Calculated properties

formula; case; method; remark; thermochemical threshold at 0 K [eV]
gas-phase DEA reaction e⁻ + H2S2 → SH⁻ + SH; parent molecule: disulfane; ωB97M-V//ωB97X-D3(BJ); not checked against measurements; 0.45
reaction AlH2Br(g) + e⁻ → AlH2(g) + Br⁻(g); -; PBE0-D3(BJ)//ωB97X-D3(BJ); not checked against measurements; 1.07